Task: estimate the r²SCAN+rVV10 result for the etch step (*N)3SiF + HF(g) → (*N)2SiF2 + *NH (HF breaking the Si-N back bond) on amorphous Si3N4 with 4.3 NH2 and 4.3 NH per nm² (at the Si that starts bonded to F at 1.61, N at 1.74, N at 1.74 and N at 1.75 Å, whose 1.75 Å bond breaks, 1.16 nm² cell) (remark: this method missed its lab check on barriers; a proton is already shared or passed in the adsorbed state; its edge-sharing tetrahedra may be unusually reactive; one patch of a glass that a learned potential made; one site of one small amorphous model; the surface is metastable, as it has a lower form).
Answer: activation energy from the adsorbed state 2.02 eV

Q: What does HSE06 ΔSCF give for a Ge atom (bonded to 3 Si at 2.37 to 2.41 Å and 1 Ge at 2.44 Å; 3.8 Å from the defect's centre; 4.9 Å into the Si0.5Ge0.5 from the interface) at a Ge vacancy (charge -1; spin moment 1 μB; 2.1 Å into the Si0.5Ge0.5 from the interface) in a stack of coherent Si$_{0.5}$Ge$_{0.5}$/Si(001) heterostructure with Si$_{0.5}$Ge$_{0.5}$ strained to the substrate (remark: atoms' shifts narrowly missed their lab check; one small model of the interface; the mean of any spin-split line)?
A: The Ge 2p binding energy shift with respect to the same atom without the defect is -0.31 eV.

Q: What does DFT-HSE06 give for a near-interfacial C_i defect in the SiO$_2$-on-4H-SiC(1$\bar{1}$00) structure (1.0 Å into the amorphous SiO2 from interface 2, bonded to 1 C + 3 Si at charge +2, bonded to 1 C + 2 Si at charge -2) (remark: one site in one model; its depth differs with its charge)?
A: The total spin magnetic moment (q = -2) is 0.00 μB, the closest-neighbor bond length of the C atom, to another C, charge state -2 is 1.360 Å and the Q(C) from IAO analysis, charge state -2 is -0.68 e.

Task: estimate the r²SCAN molecular dynamics result for the recoil ejection of Ni from the surface of bare Ni(111) (kick along the outward normal to the Ni atom, which has 9 Ni-Ni bonds to the surface and is outermost, 0.62 nm² cell at 0 K, one trajectory after a recoil of 6.479 eV).
Answer: potential energy gain after 119.49 fs 5.56 eV and potential energy gain after 159.71 fs 5.79 eV

Q: What does LAK on r²SCAN geometries give for an O atom (bonded to 3 In and 1 Zn; 3.01 Å from the defect) at an O vacancy (charge 0; the missing O was bonded to 4 In; nearest metals In at 1.9 Å, In at 2.3 Å, In at 2.5 Å, In at 2.7 Å and Zn at 3.1 Å) in amorphous In-Zn oxide (In:Zn = 5:1) (remark: such values missed their lab check; a learned potential made the glass; it may ionize in a larger cell)?
A: The nuclear quadrupole coupling constant C_Q of ¹⁷O is 4.57 MHz.

Task: estimate the r²SCAN+rVV10 on rev-vdW-DF2 geometries result for an ordered monolayer of the phosphonic acid C12H27O3P (R-PO(OH)2 → RPO3* + H2, R = dodecyl) on bare Al(111) (3.63 molecules per nm², 1 per cell) (remark: this kind of calculation missed its lab check; such changes were mostly too negative; a thicker slab binds a little more weakly).
Answer: Φ$_{coated}$ − Φ$_{uncoated}$ -1.25 eV

Q: What does HSE06 on r²SCAN geometries give for a Zn atom (bonded to 4 O; 2.49 Å from the defect) at interstitial H (charge -1; as a hydroxyl; nearest metals Zn at 2.5 Å, Zn at 2.6 Å, In at 2.8 Å, Ga at 2.9 Å and Zn at 3.1 Å) in a-InGaZnO$_4$ at a low density of 5.24 g/cm³ (remark: such values missed their lab check; a learned potential made the glass; the structure isn't a minimum in HSE06; metals trap two of the electrons, and in HSE06 such forms are almost never as stable as charge +1)?
A: The ⁶⁷Zn NQCC (C_Q) is -24.1 MHz.

Task: estimate the LAK on r²SCAN geometries result for a Ga atom (bonded to 5 O at 1.89 to 2.09 Å) in a-GaZnO (Ga:Zn = 5:1) (defect-free, quenched sample 8) (remark: such values missed their lab check; a learned potential made the glass).
Answer: NQCC C_Q for Ga-71 -7.3 MHz

Task: estimate the LAK on r²SCAN geometries result for an O atom (bonded to 2 Ga and 1 Zn; 3.65 Å from the defect) at interstitial H (charge -1; as H on metal; nearest metals Ga at 1.5 Å, Zn at 2.1 Å, Ga at 2.7 Å, Zn at 2.9 Å and Ga at 3.1 Å) in a-GaZnO (Ga:Zn = 1:1) (remark: such values missed their lab check; a learned potential made the glass; usually not the lowest form at this charge).
Answer: nuclear quadrupole coupling constant C_Q of ¹⁷O 4.93 MHz

Task: estimate the DFT-r2SCAN result for an Zr atom dissolved interstitially in amorphous Si$_3$N$_4$ (charge +2, mean over cells' lowest sites) (remark: this method missed its lab check; a learned potential made the glass; the guest binds to a flaw of the glass in some cells).
Answer: shortest Zr–X distance (X = any atom) 2.10 Å

Q: What does r²SCAN+rVV10 give for the reaction O-H* + O-Fe(iPr-amd)* → (O)2Fe* + HiPr-amd (later ligand exchange; following O-H* + Fe(iPr-amd)2 → O-Fe(iPr-amd)* + HiPr-amd; the grafted Fe is bonded to one O of the surface; iPr-amd = N,N'-diisopropylacetamidinato) on amorphous SiO$_2$ with 4.1×10¹⁴ OH/cm² (1.45 nm² cell) (remark: not checked against measurements; may be largely strain; one patch of a glass that a learned potential made)?
A: The E$_{rxn}$ to fully separated products is 1.47 eV, the pre-desorption reaction energy (to adsorbed products) is -0.88 eV and the energy cost of desorbing the gaseous product from the surface is 2.35 eV.

Task: estimate the PBEsol ΔSCF on r²SCAN+rVV10 geometries result for a surface O atom (bonded to H and Zn, and to Mg of the adsorbate; 0.1 Å above the adsorbate-free surface's top heavy atom) beside the adsorbed product of the step O-H* + MgCp2 → O-Mg(C5H5)* + CpH on hydroxylated wurtzite ZnO(10$\bar{1}$0) with 3.0 on-top OH, 3.0 μ-OH and 3.0 H$_2$O per square nanometre (coverage 0.75 per nm²) (remark: its lab check passed, but had no case like this; the product may have lower forms).
Answer: O 1s BE (vs. E$_{vac}$ of the adsorbate-free surface, one-point calibration to experiment) 536.00 eV and ΔBE(O 1s) vs. the substrate peak 0.95 eV

Q: What does ωB97M-V//ωB97X-D3(BJ) give for the gas-phase dissociative ionization e⁻ + GeF(hmds) → Ge(hmds)⁺ + F + 2 e⁻ (hmds: bis(trimethylsilyl)amido) (remark: not checked against measurements)?
A: The E$_{th}$ (thermochemical, 0 K) is 11.20 eV.

Q: What does rev-vdW-DF2 give for Nb in place of one N atom 4.3 Å below the TiN(100) surface (Nb relaxes off the site) (remark: this method missed its lab check on pure metals)?
A: The replacement energy of N by Nb, with solid Nb as the Nb source and gaseous NH$_3$ minus 3/2 H$_2$ as the N reservoir is 10.80 eV.

Task: estimate the HSE06 ΔSCF on r²SCAN geometries result for a substitutional gallium impurity at the phosphorus site (GaP) in ZB InP (charge +4, atom: In with 3 P at 2.49 to 2.55 Å and 1 Ga at 3.07 Å, 3.0 Å from the defect) (remark: such values missed their lab check, which had only other elements; one k-point can split like atoms by about 0.3 eV).
Answer: change in indium 3d binding energy from its perfect-crystal value 1.44 eV

Q: What does r²SCAN-D4//rev-vdW-DF2 give for solid Re(C5HMe4)O3 (C5HMe4 has SMILES Cc1c(C)c(C)[cH-]c1C) (molecular crystal, space group P21/c) (remark: the same calculation in rev-vdW-DF2 missed its lab check on differences between like compounds)?
A: The static-lattice sublimation energy is 119.8 kJ mol⁻¹, the sublimation enthalpy ΔH$_{sub}$ at 298 K is 114.1 kJ mol⁻¹ and the ΔE$_{disp}$ (D4 part of the static sublimation energy) is 53.8 kJ mol⁻¹.

Task: estimate the DFT-HSE06 result for a substitutional technetium impurity at the aluminum site (TcAl) in alpha-Al$_2$O$_3$ (charge +1, spin 3/2, about C3 symmetry, nucleus: Al with 6 O at 1.85 to 1.97 Å, 3.3 Å from the atom with the most spin, mean of 3 alike) (remark: the isotropic part lacks core polarization).
Answer: principal ²⁷Al hyperfine coupling of smallest magnitude 3.50 MHz, intermediate-magnitude principal component of A(²⁷Al) 3.65 MHz and largest-magnitude principal component of A(²⁷Al) 5.91 MHz

Task: estimate the r²SCAN+rVV10 result for an Al atom (bonded to 3 Cl, and to O of the surface) of intact adsorbed AlCl3 on clean monoclinic ZrO$_2$($\bar{1}$11) slab (coverage 0.75 per nm²) (remark: at best metastable, as a reacted form is lower).
Answer: distance from Al to its nearest bonded Cl neighbour 2.10 Å, length of the longest aluminum–chlorine bond 2.20 Å, Al–O bond length to the surface 1.74 Å and vertical offset Δz from the highest non-H atom of the pre-adsorption surface 1.6 Å

Task: estimate the DFT-HSE06 result for a substitutional zinc impurity at the lanthanum site (ZnLa) in hexagonal La$_2$O$_3$ (P$\bar{3}$m1) (charge +2, spin 3/2, about C3v symmetry, nucleus: La with 7 O at 2.35 to 2.80 Å, 2.77 Å from the atom with the most spin, mean of 6 alike) (remark: a lower, rearranged state exists; the ground state is unsure; the isotropic part lacks core polarization).
Answer: ¹³⁹La Fermi contact hyperfine coupling -4.75 MHz and b(¹³⁹La) (A∥ = a$_{iso}$ + 2b) -0.45 MHz

Task: estimate the DFT-r2SCAN result for a Zn atom (bonded to 4 O; 2.05 Å from the defect) at an O vacancy (charge +2; the missing O was bonded to 2 Ga and 1 Zn; nearest metals Ga at 1.9 Å, Ga at 2.0 Å, Zn at 2.0 Å, Zn at 3.2 Å and Ga at 3.3 Å) in a-GaZnO (Ga:Zn = 2:1) (remark: such values missed their lab check; a learned potential made the glass; includes a lasting rearrangement of the glass).
Answer: ⁶⁷Zn NQCC (C_Q) 21.9 MHz and EFG asymmetry parameter η 0.13

Task: estimate the DFT-HSE06 result for the carbon-vacancy pair (CAs–VAs) in zinc-blende GaAs (F$\bar{4}$3m) (charge +1, spin 1/2, about Cs symmetry, nucleus: Ga with 4 As at 2.45 to 2.47 Å, 3.99 Å from the atom with the most spin) (remark: this charge is never the stable one; the isotropic part lacks core polarization).
Answer: principal value of A(⁶⁹Ga) closest to zero 42.6 MHz, ⁶⁹Ga A-tensor eigenvalue of intermediate magnitude 43.6 MHz and largest-magnitude principal value of the ⁶⁹Ga hyperfine tensor 55.1 MHz

Task: estimate the r²SCAN+rVV10//rev-vdW-DF2 result for MoCl$_4$ adsorbed on (112)-oriented, Si-terminated tetragonal MoSi$_2$ after prior adsorption of 5.6 I atoms/nm² (1.24 nm² cell) (remark: the same calculation in rev-vdW-DF2 missed its lab check on clean surfaces; the surface itself rearranges; the layer rearranges into a higher form than its reference, and a lower one may exist; it may split as it lands; the search may have missed a lower arrangement of the layer).
Answer: change in E$_{ads}$ with respect to the pristine surface (positive = less strongly bound) 2.08 eV

Task: estimate the r²SCAN+rVV10 on r²SCAN geometries result for an extra Sr atom in phosphosilicate glass with one P to eight Si (Fermi level at mid-gap) (remark: not checked against measurements; the glass is a bond-switching model).
Answer: most stable charge state 2 e

Task: estimate the ωB97M-V//ωB97X-D3(BJ) result for the gas-phase dissociative ionization e⁻ + RhCp(vtms) → RhCp⁺ + SiMe3(vinyl) + 2 e⁻ (vtms: vinyltrimethylsilane) (remark: not checked against measurements).
Answer: E$_{th}$ (thermochemical, 0 K) 8.67 eV

Q: What does optB86b-vdW give for a parallel bilayer of Bi2Te3 midway between AbCaB CaBcA and AbCaB AbCaB stacking (sites lettered from the bottom, anions in capitals) (remark: not checked against measurements; sensitive to the choice of valence shells)?
A: The energy relative to AbCaB CaBcA stacking is 60.67 meV per unit cell and the vdW gap d$_{vdW}$ (atomic plane to atomic plane) is 3.095 Å.

Task: estimate the ωB97M-V/C-PCM//B3LYP-D4 result for Si-O bond breaking by OH⁻(aq) in SiO$_2$ modeled as a Si(OSiH$_3$)(OH)$_2$-OSiH$_3$ cluster (6 further explicit waters, etchant at 1 mol/L, associative path) (remark: this method missed its lab check).
Answer: Gibbs free energy of activation ΔG‡ at 25 °C for the greatest climb from the reactants or any previously reached minimum 63.1 kJ mol⁻¹ and common logarithm of the transition-state theory (TST) rate per bond per second in 1 molar etchant at 25 °C 1.7

Q: What does r²SCAN+rVV10 on rescaled r²SCAN geometries give for phosphorus trapped by the titanium vacancy in TiC (Fm$\bar{3}$m) (remark: not checked against measurements; the lowest interstitial has a host atom off its site, which may take a high barrier to reach; in the undisturbed crystal it would dissolve less, bind to vacancies more strongly and perhaps move faster; the lone vacancy reconstructs, with host C displaced off the lattice sites)?
A: The base-10 logarithm of the number of vacancies per host atom needed to bind half of the phosphorus atoms at 100 °C is -76.8, the base-10 logarithm of the number of vacancies per host atom needed to bind half of the phosphorus atoms at 400 °C is -42.3 and the base-10 logarithm of the number of vacancies per host atom needed to bind half of the phosphorus atoms at 800 °C is -26.3.

Q: What does DFT-r2SCAN give for Sc on Hf's site next to interstitial H in HfZrO4 (Pc) (polar orthorhombic phase, Hf and Zr in alternate (001) planes, charge -2, atom: O with 2 Zr at 2.10 to 2.40 Å, 1 Sc at 2.14 Å, 1 Hf at 2.22 Å and 3 O at 2.49 to 2.55 Å, 2.1 Å from the defect)?
A: The ground-state Bader charge of O is -1.34 e and the change in O Bader charge relative to the perfect crystal is -0.02 e.

Task: estimate the r²SCAN+rVV10 result for a bilayer of boron phosphide on WSSe (Se-W-S from the bottom) sliding from AbA Ba to AbA Cb stacking (sites lettered from the bottom, anions in capitals, strained to a common lattice) (remark: not checked against measurements).
Answer: in-plane lattice constant 3.217 Å, in-plane biaxial strain of the WSSe (Se-W-S, bottom to top) layer -0.62 %, magnitude of the vacuum-level difference across a freestanding WSSe layer on this lattice 0.722 V, biaxial strain of the boron phosphide layer 0.56 %, change in the electrostatic potential rise from the vacuum below to the vacuum above 138.4 mV and switchable 2D polarization (half the absolute change in out-of-plane dipole moment per unit area) 0.613 pC/m

Task: estimate the DD-r²SCAN result for a substitutional iron impurity at the aluminum site (FeAl) in rhombohedral LaAlO$_3$ (R$\bar{3}$c) (net spin 4 μB at charge +1 and 5 μB at charge 0) (remark: the carrier changes its orbital on the way; such barriers missed their lab check, and real ones can be far lower).
Answer: classical activation energy for electron capture at charge +1, from the CC diagram 2.02 eV and Marcus barrier height for hole trapping at the defect with charge 0 0.00 eV

Task: estimate the RPBE result for a single Mn adatom on Ru(0001) under 3% of biaxial tension (remark: the same calculation in r2SCAN+rVV10 missed its lab check on metal adatoms).
Answer: energy of adsorption from the free atom (negative for stable adsorption) -3.129 eV

Task: estimate the PBE0-D3(BJ)/SMD//B3LYP-D4 result for Si–N bond rupture upon H$_3$PO$_4$ attack on the silicon nitride model compound Si(NH$_2$)$_2$(OH)-NHSiH$_3$ in aqueous media (1 further explicit water, etchant at 1 mol/L, an alternative to the lowest path found, associative path) (remark: this method missed its lab check; the vibrations don't confirm a saddle; ωB97M-V's Si-N barriers are far below those from measured etch rates).
Answer: Gibbs free energy of activation ΔG‡ at 25 °C for the greatest climb from the reactants or any previously reached minimum 33.4 kJ mol⁻¹